Calculations on the reaction CH3NH2* → CH2NH2* + H* on Si-terminated CoSi2(111) with RPBE//rev-vdW-DF2 (remark: not checked against measurements) yield a reaction energy for separately adsorbed reactants and products of 0.73 eV.
With ωB97M-V//ωB97X-D3(BJ), we obtain for gaseous i-C3F7OCH3 (name: heptafluoroisopropyl methyl ether) an IP_vert of 11.78 eV and an adiabatic ionization energy of 10.86 eV.
Calculations on Cu migration by the vacancy mechanism in Ni (space group Fm-3m) (path: the lowest for long-range travel, on Ni's site, paired with a vacancy of Ni) with RPBE (remark: a rival form or path lies close; this method missed its lab check) yield a lowest principal component of the activation elastic dipole tensor, transition state minus the orientation average of the ground state (positive if the crystal expands) of -0.8 eV, a ΔP2 (ΔP1 ≤ ΔP2 ≤ ΔP3), principal values of the saddle-point elastic dipole minus the orientation-averaged ground-state dipole, positive = expansive of -0.1 eV and a largest principal value of the saddle-point elastic dipole tensor relative to the orientationally averaged ground-state dipole tensor (positive for lattice expansion) of 7.2 eV.
With HSE06 ΔSCF on r2SCAN+rVV10 geometries, we obtain for an O atom (bonded to H and C; accepting an H bond from O) of intact adsorbed hexafluoroacetylacetone (enol) on hydroxylated monoclinic HfO2(-111), with 2.3 terminal OH and 2.3 bridging OH per nm² (coverage 0.76 per nm²) (remark: its lab check passed, but had no case like this; at best metastable, as a reacted form is lower; a bond of the surface opens) an O 1s BE (vs. E_vac of the adsorbate-free surface, one-point calibration to experiment) of 538.79 eV and a ΔEB(O 1s) relative to the substrate line of 3.59 eV.
With PBEsol on rescaled r2SCAN geometries, we obtain for a freestanding 2.87 nm thick membrane with (100) surface orientation, made of nickel disilicide (space group Fm-3m) (21 atomic layers, Si-terminated on both sides, T = 300 K, transport along [001]) (remark: not checked against measurements) a ballistic conductance per unit width at E − EF = -0.2 eV of 18.4 G₀/nm, a ballistic conductance per unit width at E − EF = -0.1 eV of 19.3 G₀/nm, a ballistic conductance per unit width at E − EF = +0.1 eV of 23.1 G₀/nm and a ballistic conductance per unit width at E − EF = +0.2 eV of 22.7 G₀/nm.
With r2SCAN with HSE06 band edges, we obtain for Ru in an interstitial position in diamond (carbon) (remark: a lower state may be missing; not converged with the cell's size; such peaks were too low in GaN) a free-to-bound emission peak (radiative electron capture, initial q = +1) of 2.73 eV.
With DFT (LDA), we obtain for the Ruddlesden-Popper phase Ba2ZrO4 ((001)-oriented film under +2% biaxial strain, space group P42/ncm, axes of the ideal Ruddlesden-Popper cell with a ≤ b, single domain, 0 K, constant strain) (remark: not checked against measurements) an out-of-plane εr between E = −1 and +1 MV/cm of 17.7, a change in out-of-plane polarization from 0 to 1 MV/cm of 1.48 μC cm⁻² and an energy stored per unit volume at a through-thickness field of 1 MV/cm of 0.74 J/cm³.
With CCSD(T)//ωB97X-D3(BJ), we obtain for NH2⁻ formation from Ga(NH2)2 by gas-phase DEA with loss of neutral Ga(NH2) (remark: not checked against measurements) a thermodynamic threshold (T = 0 K) of 0.90 eV.
With harmonic transition-state theory on optB88-vdW//rev-vdW-DF2, we obtain for the reaction Ni(iPr-amd)2* → Ni(CH3CH(CH3)NC(CH3)NC(CH3)CH3)(iPr-amd)* + H* on Al/Ni-terminated NiAl(110) precovered with 21.9 Ni per nm² (1.64 nm² cell, iPr-amd: N,N'-diisopropylacetamidinate) (remark: the same calculation in rev-vdW-DF2 missed its lab check on clean surfaces' barriers; the barrier may be far too high, as the path may not begin at the reactant's lowest pose; the surface itself rearranges; may be too fast, as any rise to the separated fragments isn't counted) a log10 kf(200 °C) in s⁻¹ of 2.3, a log10 kf(300 °C) in s⁻¹ of 4.0, a log10 kf(400 °C) in s⁻¹ of 5.2 and a log10 of the reactive sticking probability at 300 °C of 0.0.
Calculations on I3 La4 Si4 (space group C2/m) (crystal structure from r²SCAN, cell edges b, c, a in order of increasing length) with DFT-r2SCAN (remark: without dispersion, so weakly bound layers or chains may lie too far apart) yield a Fermi velocity averaged over the Fermi surface of 4.10 ×10⁵ m/s.
With DFT-r2SCAN, we obtain for an O atom (bonded to 2 In and 1 Ga; 3.26 Å from the defect) at an O vacancy holding two H (charge +2; as one H on metal and a hydroxyl; the missing O was bonded to 1 In, 1 Ga and 2 Zn; nearest metals In at 2.0 Å, Zn at 2.2 Å, Zn at 2.4 Å, Ga at 2.6 Å and Zn at 3.5 Å) in amorphous indium gallium zinc oxide with an atomic ratio of In:Ga:Zn = 1:1:2 (remark: not checked against measurements; a learned potential made the glass; includes a lasting rearrangement of the glass; without the cell's charged background, about 0.2 eV higher per unit of positive charge; with the core hole its sign may differ) an initial-state oxygen 1s core-electron binding energy minus its mean value in the film without defects of 0.07 eV and a defect-induced initial-state shift in the O 1s binding energy of the same atom of -0.02 eV.
Calculations on Pd1 Si1 Ti1 (space group Pnma) (relaxed using the r2SCAN functional, b the shortest axis and c the longest) with LAK + Boltzmann transport with a constant mean free path (remark: the same calculation in r2SCAN missed its lab check) yield a nH(295 K) from the magnitude of the mean Hall coefficient of 0.122 ×10²² cm⁻³ and a Hall mobility per nm of mean free path at 295 K of 4.80 cm² V⁻¹ s⁻¹.
Calculations on the gas-phase dissociation SnCl2(PMe3)⁺ → SnCl(PMe3) + Cl⁺ with ωB97M-V//ωB97X-D3(BJ) (remark: not checked against measurements) yield a D(0 K) of 9.09 eV.
Calculations on the CF3S + H⁺ + 2e⁻ channel in the electron ionization of gas-phase CF3SH (parent molecule: trifluoromethanethiol) with PBE0-D3(BJ)//ωB97X-D3(BJ) (remark: not checked against measurements) yield a thermodynamic threshold (T = 0 K) of 17.38 eV.
With PBEsol ΔSCF on r2SCAN+rVV10 geometries, we obtain for a surface N atom (bonded to 3 Al, and to Si of the adsorbate; 0.2 Å above the adsorbate-free surface's top heavy atom) beside reacted SiCl4 (split into Cl3Si (on Al and N) and Cl (on Al)) on bare, unpassivated (10-10) AlN (areal coverage of 1.08 per square nanometer) (remark: its lab check passed, but had no case like this; other products may be lower) a N 1s BE (vs. E_vac of the adsorbate-free surface, one-point calibration to experiment) of 402.77 eV and a ΔEB(N 1s) relative to the substrate line of 1.41 eV.
Calculations on Mn-segregated Cu(111)/W(110) coincidence interface (substituting on the most open Cu site, one solute atom per 1.11 nm², matched at 10:8 surface cells, rotated by 5.3°, W strained by -0.3% and -2.3%) with DFT-r2SCAN (remark: not checked against measurements; an idealized interface, with no sites tried inside the W) yield a solute binding energy relative to a substitutional site in bulk Cu, negative if bound of -0.14 eV.
With ωB97X-D3(BJ), we obtain for gaseous TaF5(NHMe2) (name: (dimethylamine)pentafluorotantalum) an energy of zero-point vibrations of 2.945 eV.
With PBEsol ΔSCF on r2SCAN+rVV10 geometries, we obtain for a C atom (bonded to 3 H and Al; C-Al 1.95 Å) of intact adsorbed AlMe3 on bare non-crystalline InGaZnO4 (areal coverage of 0.86 per square nanometer) (remark: its lab check passed, but had no case like this; one small patch, and a learned potential made the glass; at best metastable, as a reacted form is lower) a C 1s BE (vs. E_vac of the adsorbate-free surface, one-point calibration to experiment) of 289.02 eV.
With B2GP-PLYP-D3(BJ)//ωB97X-D3(BJ), we obtain for Mn(CO)5⁺ formation from gas-phase MnBr(CO)5 (e⁻ + MnBr(CO)5 → Mn(CO)5⁺ + Br + 2e⁻) (remark: not checked against measurements) a thermodynamic threshold (T = 0 K) of 10.60 eV.
Calculations on monoclinic ZrO2, space group P21/c, with Ge substituted on 6.25% of the cation sublattice (polar-phase (001) in-plane lattice, ε∥ = +1%, this phase in its lowest-energy epitaxial orientation, single quasirandom Zr30Ge2O64 supercell) with r2SCAN+rVV10 yield an average effective coordination number of Ge of 5.6, an average length of bonds to Ge of 1.918 Å, an average effective coordination number of Zr of 6.5, an average length of bonds to Zr of 2.128 Å, an average effective coordination number of O of 3.3 and an average length of bonds to O of 2.112 Å.
With a collision-limit estimate on ωB97M(2)//PBE0-D3(BJ), we obtain for the gas-phase reaction Ca(guan)2 → Ca(guan) + guan (guan: N,N'-diisopropyl-2-dimethylamidoguanidinato) (remark: not checked against measurements) a log10(k∞,max/s⁻¹) at 200 °C of -24.6, a log10(k∞,max/s⁻¹) at 300 °C of -16.5 and a log10(k∞,max/s⁻¹) at 400 °C of -10.9.
With r2SCAN+rVV10, we obtain for antipolar orthorhombic (Pbca) ZrO2 with Y on 6.25% of the cation sites and compensating vacancies on 1.56% of the O sites (clamped to the polar phase's (001) plane at +1% biaxial strain, in its own lowest orientation, one quasi-random Zr30Y2O63 cell) (remark: not checked against measurements) a film energy relative to the polar orthorhombic phase (Pca2_1) film of -12.2 meV per formula unit.
Calculations on the gas-phase reaction PbEt3 → PbEt2 + Et with r2SCAN-D4//PBE0-D3(BJ) yield a bond dissociation energy at 298 K (as an enthalpy) of 84.8 kJ mol⁻¹.
Calculations on an O vacancy with added H near the interface of amorphous Al2O3 on amorphous InGaZnO4 (1.2 Å into the amorphous Al2O3 from interface 1) with DFT-r2SCAN (remark: one site in one model; one charge is only metastable; the passivant doesn't stay bonded at the defect; includes a wider rearrangement of the stack; the same calculation in HSE06 missed its lab check) yield a (+3/+2) charge transition level above the a-InGaZnO4 VBM of 3.16 eV.
With DFT (LDA), we obtain for perovskite SrZrO3 ((110) film at 0% biaxial strain, space group P-1) (remark: not checked against measurements) an energy cost of straining the stress-free cell of 1.0 meV per formula unit and a ½(σ11 + σ22) in the film plane (positive when tensile) of -0.1 GPa.
Calculations on H interstitial near the Si(001) interface with HfO2 (0.6 Å into the Si from interface 1, the upper (001) face of Si against HfO2, bonded to 1 O at charge +1, bonded to 1 Hf + 1 Si at charge -1) with DFT-HSE06 (remark: one site in one model; shallow levels aren't counted; its depth differs with its charge) yield a defect charge stable across the Si bandgap of 1 e.
Calculations on gaseous GaBrI (name: bromoiodogallium) with ωB97M-V//ωB97X-D3(BJ) yield an I 5p weight in the excess-electron MO of the relaxed anion of 34 %, a Ga 4s weight in the excess-electron MO of the relaxed anion of 32 %, a Br 4p weight in the excess-electron MO of the relaxed anion of 18 %, a Ga 4p weight in the excess-electron MO of the relaxed anion of 13 % and an RMS radius of the excess-electron orbital in the relaxed anion of 2.4 Å.
Calculations on Cu replacing Ga in wurtzite gallium nitride (charge 0, spin 1, about Cs symmetry, nucleus: Ga with 4 N at 1.94 to 1.96 Å, 3.19 Å from the atom with the most spin, mean of 2 alike) with r2SCAN on HSE06 geometries (remark: the isotropic part lacks core polarization; in a test radical the isotropic part was over 25% off the all-electron value) yield a ⁶⁹Ga isotropic hyperfine coupling of -25.2 MHz and an axial hyperfine coupling constant b of ⁶⁹Ga (with A∥ = a + 2b) of 0.71 MHz.
Calculations on the initial uptake of (cyclopentadienyl)trimethoxohafnium after the inhibitor (dimethylamino)trimethylsilane (100 Pa; a full layer wherever it stays) on bare W(110) vs. a-SiO2 (4.1 OH/nm²) (10 Pa precursor partial pressure) with transition-state theory on optB88-vdW//r2SCAN+rVV10 (no better than guessing on published processes) (remark: r2SCAN+rVV10 missed its lab check on sticking probabilities; first steps on ideal surfaces, not a film's selectivity; one patch of a glass that a learned potential made; the slab has a lower form; this approach missed its lab check on selectivity; uptake on SiO2 is rough; uptake on W(110) is rough) yield a log10 of the uptake rate ratio of W(110) to SiO2 at 150 °C of 5.7 and a log10 of the uptake rate ratio of W(110) to SiO2 at 250 °C of 4.6.
With HSE06 ΔSCF on r2SCAN+rVV10 geometries, we obtain for an O atom (in C3H6O; bonded to C, and to Si of the surface) of reacted acetone (turned into C4H9O (with CH3 from the slab, on Si)) on (101) surface of α-cristobalite SiO2 bearing 2.4 trimethylsiloxy and 2.4 OH groups per square nanometer (areal coverage of 0.61 per square nanometer) (remark: not checked against measurements; one of several forms of this termination; other products may be lower) a core-level O 1s binding-energy shift (relative to O bonded to C in gaseous acetone) of -1.57 eV.
Calculations on gaseous RuH (name: ruthenium monohydride) with ωB97M-V//ωB97X-D3(BJ) (remark: spin-contaminated) yield a negative-ion energy change on relaxing from the neutral's geometry of 0.00 eV.
With DD-PBE0 on HSE06 geometries, we obtain for Mg replacing Si paired with H in an interstitial position in 4H-silicon carbide (space group P63mc) (4H polytype, charge +1, spin 1, on the quasi-cubic site of Si, about Cs symmetry, nucleus: Mg with 4 C at 2.10 to 2.16 Å, part of the defect, 2.13 Å from the atom with the most spin) an e²qQ/h for ²⁵Mg of -3.16 MHz and a site spin magnetisation (Voronoi-cell integration) of 0.088 electrons.